We ran r2SCAN+rVV10 on a surface Ni atom (bonded to 4 Si, and to C of the adsorbate; 0.3 Å above the adsorbate-free surface's top heavy atom) beside reacted Cr(CO)6 (split into C5CrO5 (on Ni and Si) and CO (on Ni)) on clean (010) face of orthorhombic NiSi (Pnma, shortest axis b) (surface concentration Γ = 0.89 nm⁻²) (remark: the thin slab distorts; the surface is metastable, as it has a lower form; other products may be lower) and found that its shortest bond length Ni-Si is 2.26 Å, its longest bond length Ni-Si is 2.39 Å and its bond length Ni-C (to the adsorbate) is 1.98 Å.